With r2SCAN, we obtain for HfGe₂O₆ [#136] a bulk modulus of 238 GPa. Calculations on TcSi [#221] with r2SCAN yield a density of 8.18 g/cm³, an energy above competing phases of 100 meV/atom, a cohesive energy of 5.89 eV/atom and a states at Fermi level of 0.63 per eV per atom. Experimentally, TcSi (P213) has a density of 7.848 g/cm³ (X-ray).